Computed values

With r2SCAN+rVV10, we obtain for a surface Al atom (bonded to F and 3 O; 1.6 Å below the adsorbate-free surface's top heavy atom) beside intact adsorbed H2O2 on F-terminated amorphous Al<sub>2</sub>O<sub>3</sub> (7.2 F nm⁻²) (coverage 0.90 per nm²) (remark: one small patch, and a learned potential made the glass; the surface is metastable, as it has a lower form; a bond of the surface opens) a d_Al-F of 1.65 angstrom, an Al-O bond length (min) of 1.76 angstrom and a d<sub>max</sub>(Al–O) of 1.86 angstrom.